Simulation summary

At the PBEsol level, Ga2InAs3 (I-4m2, #119) (under biaxial strain of +2.4% in the (001) plane) shows a lowest optical phonon at the zone centre (negative if imaginary) of 56.48 cm⁻¹.